Q: What does r2SCAN+rVV10 give for monoclinic LiFeSiO4 in Pc, monoclinic?
A: The largest spin moment on one atom is 3.887 μB.

Q: What does DFT-PBEsol give for monoclinic CaFeTaO5 in C2/c, monoclinic?
A: The largest spin moment on one atom is 3.804 μB and the median energy of the optical transitions is 5.441 eV.

Q: What does HISS give for monoclinic Cr5S8 in C2/m, monoclinic (remark: not the ground state)?
A: The largest spin moment on one atom is 3.035 μB.

In experiments on MnNi3 (Pm-3m), the ordered moment is 3.18 μB (Cu3Au type, ordered, for Mn, 298 K, neutron diffraction).
Task: estimate the DFT-HSE06 result for L12 MnNi3 in Pm-3m, cubic.
Answer: largest spin moment on one atom 3.898 μB